Simulation summary

When a thin (100)-oriented layer of Si2 Ta1 Ti1 (approximately 7 Å thick, indexed in the unit cell of the ordered structure) is calculated with DFT (PBE), the electron work function is 4.1 eV. When C1 Hf2 N2 Ti1(010) (Imm2) (film 9.0 angstroms in thickness) is calculated with r2SCAN meta-GGA, the electron work function is 2.7 eV. We ran PBE+D3(BJ) on a 2D sheet of Cu1 O2 Sn1 (P4mm) (2-layer-thick film) (remark: doubtful) and found that its cleavage energy E_cl is 0.4 J m-2. We ran MACE-MPA-0 (machine-learned potential) on a sheet of W3ReS6Se2 (Cm) (1 layer) (remark: doubtful: it includes the strain energy of another functional's geometry) and found that its enthalpy of formation is -0.6 eV/atom. We ran DFT (PBEsol) on an As dopant on a S site (As_S) in wurtzite CdS (1 in every 24 substituted) (remark: doubtful) and found that its net spin magnetic moment per cell is 0.483 μB and its largest local spin magnetic moment μ_spin is 0.098 μB. We ran HSE06@PBE on a 2D sheet of Br1 I1 Pb1 (P3m1) (3-layer-thick film) and found that its computed direct band gap is 3.045 eV. We ran DFT (PBE) on ordered PdGe₀.₅Si₀.₅(110) (P4/mmm) (film 4.3 angstroms in thickness) and found that its electron work function is 4.6 eV. When CuInAl (Fmmm) is calculated with PET-MAD-S 1.6 (machine-learned potential), the compression modulus is 89 GPa.